{"compound": "Si(111) with an overlayer of F", "method": "PBEsol", "grafting energy (ΔE_graft) [eV per site]": -0.794}